Computed values

DFT (r2SCAN) gives RbVNiO6 (Imma) a net spin moment of 0.07 μ_B/atom.

DFT-PBEsol gives In2MnSr (P4/nmm, #129) a net spin moment of 0.00 μ_B/atom.

DFT-PBEsol predicts that VBiS4 (P-6m2, #187) has a net spin moment of 0.12 μ_B/atom.

DFT-PBE gives MnCaSi (P4/nmm, #129) (uniaxial ε_[001] = +1.5%, ε_⊥ = 0) a net spin moment of 0.66 μ_B/atom.

DFT (r2SCAN) gives Cr3MoO8 (Cmmm, #65) a net spin moment of 0.67 μ_B/atom.

DFT-PBEsol gives Ag2Co3Lu (P6/mmm, #191) a net spin moment of 0.68 μ_B/atom.

DFT (r2SCAN) gives Mn3MoCsO9 (P-6c2, #188) a net spin moment of 0.71 μ_B/atom.

LDA (VWN) predicts that Co2EuSi2 (I4/mmm, #139) (biaxially strained by -3% in the (001) plane) has a net spin moment of 1.36 μ_B/atom.

vdW-DF-C09 predicts that Co2Fe2N (P4/mmm, #123) (external pressure of 5 GPa) has a net spin moment of 1.52 μ_B/atom.

DFT (LDA) predicts that AlMn2Nb (Fm-3m, #225) (biaxially strained by +1% in the (001) plane) has a net spin moment of 0.49 μ_B/atom.

DFT (r2SCAN) gives GaCoAu2F7 (Imma, #74) a net spin moment of 0.27 μ_B/atom.

r2SCAN+rVV10 predicts that MnNi (Amm2, #38) has a net spin moment of 0.00 μ_B/atom.